DFT results

compound & symmetry & system & theory & lattice parameter a [angstrom] & b [angstrom] & unit-cell parameter c [angstrom] & average of the 4 shortest interatomic distances from the doping site [angstrom] & relative variation of the volume per atom [%] \\
\hline
Pb₂SO₄F₂ & C2/c, no. 15 & selenium at the fluorine position, 1 in every 8 substituted & HSE & 14.82 & 4.617 & 8.796 & 2.967 & 8.909 \\